{"formula": "tetragonal red lead", "case": "-2% uniaxial strain parallel to [100]", "xc": "DFT (PBEsol)", "directional harmonic mean hole mass ⟨1/mh*⟩⁻¹ [m_e]": 1.095, "ΔE vs. the undeformed cell [meV atom⁻¹]": -0.002, "uniaxial stress (+ tensile, − compressive) [GPa]": 0.020}
{"formula": "α-lithium metaborate", "case": "biaxially strained by -1% in the (001) plane", "xc": "GLLB-SC", "directional harmonic mean hole mass ⟨1/mh*⟩⁻¹ [m_e]": 2.072}